DFT results

compound, space group, case, theory, remark, result
YTl2InBr6, R3, "Cd substituting for Tl (site 2 of 2), 1 in 6", r²SCAN, -, total magnetic moment per cell 1 μB; largest on-site spin moment 0.492 μB
Mg2IrInO6, R3, "neutral In antisite on the Ir site, 40 atoms per supercell", GGA-PBEsol, not the ground state, total magnetic moment per cell 8 μB; largest on-site spin moment 1.096 μB
ordered AlP0.75As0.25, Amm2, "neutral P-site vacancy (site 2 of 4), 32 atoms per supercell", PBEsol+D3, doubtful, total magnetic moment per cell 0.333 μB; largest on-site spin moment 0.088 μB
rhombohedral LaAlO3, R-3c, "Ti substituting for La, 1 in 8", GGA-PBEsol, -, total magnetic moment per cell 1 μB; largest on-site spin moment 0.777 μB
ZrSn4S10, -, "Cl substituting for S (site 2 of 5) in a sheet, 1 in 20", optB88-vdW, doubtful, total magnetic moment per cell 0.332 μB; largest on-site spin moment 0.049 μB
gamma-GaSe, -, "Zr replacing Ga (site 1 of 2), 1 of 14 replaced", LDA, -, total magnetic moment per cell 1 μB; largest on-site spin moment 0.402 μB
NiTi2O5, Cmcm, "neutral O-site vacancy (next to 2 Ni and 2 Ti), 48 atoms per supercell", r²SCAN, -, total magnetic moment per cell 10 μB; largest on-site spin moment 1.657 μB
Na2Ca2C3O9, Amm2, "Cl replacing O (site 3 of 4), doped with 2.78% chlorine", mTASK, -, total magnetic moment per cell 1 μB; largest on-site spin moment 0.354 μB
KLuO2, R-3m, "neutral Lu-site vacancy, 28 atoms per supercell", LDA, "doubtful: the moment doesn't fit the electron count, so bands are partly filled on this k-mesh", total magnetic moment per cell 2.88 μB; largest on-site spin moment 0.225 μB
GeS2, Fdd2, "Mg replacing Ge (site 1 of 2), 1 of 12 replaced", LDA, -, total magnetic moment per cell 2.005 μB; largest on-site spin moment 0.263 μB
HgTe, P3221, "Fe replacing Hg, 1 of 12 replaced", BEEF-vdW, -, total magnetic moment per cell 4 μB; largest on-site spin moment 3.208 μB
Cd5ZnS5Te, P3m1, "Tl substituting for Cd (site 3 of 5), 1 in 20", AM05, "doubtful: the moment doesn't fit the electron count, so bands are partly filled on this k-mesh", total magnetic moment per cell 0.552 μB; largest on-site spin moment 0.115 μB
Cu3GaAl2Se6, C2, "Sn substituting for Al (site 1 of 3), 1 in 8", r²SCAN, doubtful, total magnetic moment per cell 0.333 μB; largest on-site spin moment 0.052 μB
ZnSe, -, "Si replacing Se, 1 of 16 replaced", GGA-PBEsol, "doubtful: the moment doesn't fit the electron count, so bands are partly filled on this k-mesh", total magnetic moment per cell 0.889 μB; largest on-site spin moment 0.194 μB
CuAsO4, C2/c, "neutral Cu antisite on the As site, 36 atoms per supercell", DSH, -, total magnetic moment per cell 4 μB; largest on-site spin moment 1.022 μB
Y2Si2O7, P21/m, "Nb replacing Si (site 2 of 2), 1 of 8 replaced", OFR2, -, total magnetic moment per cell 1 μB; largest on-site spin moment 0.535 μB
Mn2Fe3Ga3, Pmmm, "neutral Fe-site vacancy (site 2 of 3), 32 atoms per supercell", GGA-PBEsol, doubtful, total magnetic moment per cell 42.32 μB
RbYTl2Cl6, R3, "neutral interstitial Cu, 30 atoms per supercell", MS1, doubtful, total magnetic moment per cell 0.335 μB; largest on-site spin moment 0.053 μB
BaSrCaFeO6, F-43m, "Sc replacing Ca, 1 of 4 replaced", HISS, -, total magnetic moment per cell 15 μB; largest on-site spin moment 2.765 μB
BaOsBiO6, P312, "neutral O-site vacancy, 27 atoms per supercell", HISS, -, total magnetic moment per cell 5 μB; largest on-site spin moment 1.620 μB
ilmenite-type ZnSiO3, R-3, "As replacing Si, 1 of 8 replaced", GGA-PBEsol, -, total magnetic moment per cell 0.924 μB; largest on-site spin moment 0.224 μB
Mg3Zn4O7, Imm2, "N replacing O (site 4 of 4), 1 of 14 replaced", PBEsol+D3(BJ), -, total magnetic moment per cell 1 μB; largest on-site spin moment 0.601 μB
YAP (YAlO3), -, "Ba replacing Y, 1 of 8 replaced", r²SCAN, -, total magnetic moment per cell 1 μB; largest on-site spin moment 0.188 μB
FePd2Au, P4/mmm, "neutral Fe-site vacancy, 32 atoms per supercell", HSE, -, total magnetic moment per cell 29.39 μB; largest on-site spin moment 3.756 μB